Computed values

Task: estimate the RPBE//rev-vdW-DF2 result for the dissociation of adsorbed (CH3)3CNH2 to adsorbed CH3C(CH2)(CH3)NH2 and H on Rh(111) with 1.9 preadsorbed acetylacetonate ligands per nm² (1.57 nm² cell, acac: acetylacetonate) (remark: the reactant is unbound in this method, so this means little).
Answer: intrinsic activation energy of the surface step, from the adsorbed reactant 0.95 eV

Q: What does HSE06-D3(BJ)//r2SCAN+rVV10 give for the reaction O-MoF5* + H2O → O-MoF4(OH)* + HF (co-reactant's ligand exchange; following O-H* + MoF6 → O-MoF5* + HF; the grafted Mo is bonded to one O and one OH of the surface) on amorphous InGaZnO4 with 6.9 OH per nm² (1.16 nm² cell) (remark: not checked against measurements; one patch of a glass that a learned potential made)?
A: The E_ads before reaction (negative = bound) is -0.86 eV, the E_rxn (separated products vs. separated reactants) is -0.06 eV, the reaction energy ΔE, separated reactants → separated products, at the most favorable site found is -0.10 eV, the reaction energy excluding product desorption (separated reactants to adsorbed products) is -0.82 eV and the energy of desorption of the gaseous product is 0.76 eV.

Task: estimate the HSE06-D3(BJ)//r2SCAN+rVV10 result for the reaction N-H* + BCl3 → N-BCl2* + HCl (first ligand exchange) on (10-10) surface of AlN with one NH2 group on each outermost aluminum atom and one hydrogen atom on each outermost nitrogen atom (0.93 nm² cell) (remark: r2SCAN+rVV10 missed its lab check on barriers; the path ends above the lowest product, and the step's own rise may be far lower).
Answer: overall ΔE‡ including the desorption step (greatest rise from any state to any that follows it) 1.36 eV

Q: What does rev-vdW-DF2 give for WSSe (S-W-Se upward) sliding atop WSSe (Se-W-S upward) from AbA BcB to AbA CaC stacking (at -4% biaxial strain, sites lettered from the bottom, anions in capitals) (remark: not checked against measurements; sensitive to the choice of valence shells)?
A: The interlayer binding energy is 23.08 meV/Å², the sliding energy barrier is 14.36 meV per unit cell, the areal sliding energy barrier is 1.721 meV/Å² and the critical shear stress for interlayer sliding is 486 MPa.

Task: estimate the B3LYP-D4/C-PCM result for the third intermediate in the aqueous cleavage of the Ta-O bond of TaO(OH)2-OTaO(OH)2 (a cluster model of Ta2O5) by two HF (3 further explicit waters, etchant at 1 mol/L, its parts already together, a path on which the metal first binds the new group; at this point: with the bond whole and a new group other than water on the metal).
Answer: interatomic distance r(Ta-O) for the bond to the departing group 2.128 Å

Q: What does r2SCAN+rVV10 give for substitutional Gd on the Cd site in ordered Mg0.75Cd0.25Te (P-43m) (an ordered alloy)?
A: The unpaired electron count excluding 4f shells at charge +1 is 0.0 and the unpaired electron count excluding 4f shells at charge 0 is 1.

Task: estimate the LAK on r2SCAN geometries result for an O atom (bonded to 2 In, 1 Ga and 1 Zn; 2.82 Å from the defect) at interstitial H (charge -1; as a hydroxyl; nearest metals Zn at 2.3 Å, In at 2.4 Å, In at 2.5 Å, In at 3.0 Å and In at 3.2 Å) in a-InGaZnO (In:Ga:Zn = 3:1:1) (remark: such values missed their lab check; a learned potential made the glass; it may ionize in a larger cell; metals trap two of the electrons, and in HSE06 such forms are almost never as stable as charge +1).
Answer: ¹⁷O C_Q -3.28 MHz

Q: What does r2SCAN+rVV10 give for a shorted metal-ferroelectric-metal structure of Pca2_1 HfO2(111) with Ru(0001) as top and bottom electrodes (6 cation planes thick, hcp Ru strained to fit the film, abrupt single-domain model, polarization counted from cubic fluorite, with 1/2 O removed and 1/2 N added for each outermost cation at its top interface, polarized away from the top interface) (remark: not checked against measurements)?
A: The top-contact Schottky barrier for electrons minus that of the stoichiometric contact is -0.10 eV.

Q: What does r2SCAN on HSE06 geometries give for the Se-Te pair (Se(Si)–Te(Si)) in c-elemental silicon (charge +1, spin 1/2, about C3v symmetry, nucleus: Te with 3 Si at 2.57 Å, part of the defect, 4.08 Å from the atom with the most spin) (remark: probably depends on the cell's size; sensitive to the k-mesh; the isotropic part lacks core polarization; in a test radical the isotropic part was over 25% off the all-electron value)?
A: The isotropic ¹²⁵Te hyperfine coupling a is -452 MHz and the anisotropic ¹²⁵Te hyperfine constant b (A∥ = a + 2b) is -6.93 MHz.

Task: estimate the optB88-vdW//rev-vdW-DF2 result for loss of one H atom from adsorbed CH3CHNCH3 to the surface, forming CH3CNCH3* and H*, on Al-terminated NiAl(100) (remark: the same calculation in rev-vdW-DF2 missed its lab check).
Answer: intrinsic activation energy of the surface step, from the adsorbed reactant 0.53 eV and TS energy vs. gas-phase reactant -2.02 eV

Q: What does r2SCAN+rVV10 give for a wurtzite-structured Zn0.67Mg0.33O(0001) thin film with boron-terminated TiB2(0001) top and bottom electrodes shorted together (8 cation planes thick, ordered alloy with zigzag chains of the rarer cation, AlB2-type TiB2 strained to fit the film, abrupt single-domain model) (remark: not checked against measurements)?
A: The average out-of-plane polar cation–anion displacement in the bulk is 0.61 Å.

Task: estimate the r2SCAN result for an O atom (bonded to 2 In and 2 Zn; 2.60 Å from the defect) at interstitial H (charge +1; as a hydroxyl; nearest metals Ga at 2.4 Å, In at 2.5 Å, In at 2.5 Å, Zn at 2.7 Å and Ga at 2.9 Å) in amorphous In-Ga-Zn oxide (In:Ga:Zn = 1:3:2) (remark: such values missed their lab check; a learned potential made the glass).
Answer: ¹⁷O C_Q 2.16 MHz and electric-field-gradient (EFG) asymmetry η 0.39